Computed values

BEEF-vdW run on CsK2P (Fm-3m) (remark: without LO-TO splitting) finished: highest optical phonon frequency at Γ = 114 cm-1
HSE06 hybrid DFT run on Nb3WO8 (Pm-3m), +2.4% uniaxial strain along [111] (remark: without LO-TO splitting) finished: highest optical phonon frequency at Γ = 624 cm-1
DFT (PBEsol) run on SrLiCu2 (R-3m) (remark: without LO-TO splitting) finished: highest optical phonon frequency at Γ = 439 cm-1
DFT (PBEsol) run on NaCuC2 (P4/mmm), uniaxial [100] strain of -1% (remark: without LO-TO splitting) finished: highest optical phonon frequency at Γ = 1967 cm-1
N12 run on Ni3PdC (Pm-3m) (remark: without LO-TO splitting) finished: highest optical phonon frequency at Γ = 530 cm-1
SevenNet-0 (machine-learned potential) run on HfZrMoZn (P4mm) (remark: without LO-TO splitting) finished: highest optical phonon frequency at Γ = 168 cm-1
SevenNet-l3i5 (machine-learned potential) run on NiInAs (P4/nmm) (remark: without LO-TO splitting) finished: highest optical phonon frequency at Γ = 192 cm-1
GAM run on AuCdAlTe3 (Cm) (remark: without LO-TO splitting) finished: highest optical phonon frequency at Γ = 292 cm-1
r2SCAN meta-GGA run on ScAgGa (P-6m2), uniaxial [1-100] strain of +1.5% (remark: without LO-TO splitting) finished: highest optical phonon frequency at Γ = 210 cm-1
r2SCAN+D3(BJ) run on HfSnPtSe6 (Cm), on the lattice of TiSnPtSe6 (remark: without LO-TO splitting) finished: highest optical phonon frequency at Γ = 253 cm-1
DFT (PBEsol) run on MoRhNi (P6_3/mmc), constrained to the TaRhNi lattice (remark: without LO-TO splitting) finished: highest optical phonon frequency at Γ = 230 cm-1
r2SCAN meta-GGA run on CaSnWO6 (P312) (remark: without LO-TO splitting) finished: highest optical phonon frequency at Γ = 782 cm-1